First-principles data

formula  space group  measured  theory  result
MFM-300(V(III)) (C16H8O10V2)  -  -  r2SCAN+rVV10  mean Bader basin volume (V) 7.9 Å³; mean Bader basin volume (H) 5.8 Å³; mean Bader basin volume (C) 9.5 Å³; mean Bader basin volume (O) 15.7 Å³
As2S3SiY6  C2/m, No. 12  -  r2SCAN  volume 23.1 Å³ per atom
BaGeSe4Zn  Ama2, No. 40  -  r2SCAN+rVV10  elastic constant (C44) 20.7 GPa; elastic constant (C55) 13.0 GPa; elastic constant (C66) 15.2 GPa
Ca3Ir2Zn9  Immm  -  r2SCAN  formation energy -0.34 eV per atom
BaCaRh2Ge2  P4mm  -  r2SCAN+rVV10  shear modulus 29.5 GPa; Young's modulus 70.8 GPa; Poisson ratio 0.20; density 6.12 g/cm³; hydrostatic bulk modulus 26.2 GPa; universal anisotropy index 3.9
HfNb  Imma, No. 74  HfNb (phase not stated): band gap 0 eV (a metal, no gap)  r2SCAN  theoretical band gap with spin-orbit coupling 0.00 eV
NbPd2Rh  P4/mmm, No. 123  -  r2SCAN  field gradient Vzz (Pd) -7.02 ×10²¹ V/m²; field gradient's asymmetry (Pd) 0.32; quadrupole coupling size (Pd) 112 MHz; highest NQR line (Pd) 33.0 MHz
Ga2Ir2Zn  P4/mbm, No. 127  -  r2SCAN  permittivity at 633 nm (ε1) -4.8; permittivity at 633 nm (ε2) 15
MnRh4Zn3  Pmmm, No. 47  -  r2SCAN  states at the Fermi level per eV per atom of its element (Mn 3d) 0.55; states at the Fermi level per eV per atom of its element (Rh 4d) 0.76; states at the Fermi level per eV per atom of its element (Zn 3d) 0.019
Cu3Pd4Pt  Pmma, No. 51  -  r2SCAN  plasma frequency 3.44 eV; rms Fermi velocity 3.10 ×10⁵ m/s; resistivity times mean free path 14.9 ×10⁻¹⁶ Ω m²; lowest plasma frequency 2.55 eV; highest plasma frequency 4.29 eV; resistivity times mean free path along best axis 10.6 ×10⁻¹⁶ Ω m²
Co2O6SbSc  R3, No. 146  -  HSE06  theoretical band gap 3.67 eV
O5RaV2  Pmmn, No. 59  -  r2SCAN+U  volume 15.1 Å³ per atom
KFeSeS  C2  -  r2SCAN+rVV10  electrons per atom (filled shells, K 3p) 6.0; band centre from the valence band top (filled shells, K 3p) -13.70 eV; electrons per atom (filled shells, Fe 3d) 6.3; band centre from the valence band top (filled shells, Fe 3d) -3.67 eV; electrons per atom (filled shells, Se 4p) 4.9; band centre from the valence band top (filled shells, Se 4p) -2.33 eV
Cl6CuRbSb  P1, No. 1  -  r2SCAN+U+rVV10  electrons per atom (filled shells, Rb 4p) 6.0; band centre from the valence band top (filled shells, Rb 4p) -8.95 eV; electrons per atom (filled shells, Cu 3d) 9.3; band centre from the valence band top (filled shells, Cu 3d) -3.43 eV; electrons per atom (filled shells, Sb 5s) 1.9; band centre from the valence band top (filled shells, Sb 5s) -7.10 eV
Ag3F4  I-42d, No. 122  -  r2SCAN  electron mass (in the ab plane) 7.4 m_e; electron mass (along c) 4.9 m_e
MgTiZnIn  Pmmm  -  r2SCAN  formation energy -0.19 eV per atom